Calculated properties

Ga2SrSe4 in Cccm, no. 66 by r2SCAN+rVV10 => density 4.85 g/cm3, decomposition energy ΔEd (compound minus competing phases) 5 meV per atom, energy of cohesion 3.92 eV/atom